DFT results

## MgRb$_2$IBr$_3$ [Immm], at 1.5 GPa
hybrid DFT (HSE06) results
strong-absorption onset (α = 10 μm⁻¹): 5.946 eV
reflectance R at λ = 589 nm: 7.618 %
n at 589 nm: 1.762
589 nm extinction coefficient: 0.000
n at 193 nm: 2.326
193 nm extinction coefficient: 0.267

## Ga$_6$Sr$_4$O$_{12}$S [I-43m]
DFT-PBEsol results
strong-absorption onset (α = 10 μm⁻¹): 4.159 eV
reflectance R at λ = 589 nm: 9.303 %
n at 589 nm: 1.878
589 nm extinction coefficient: 0.000
n at 193 nm: 1.707
193 nm extinction coefficient: 0.564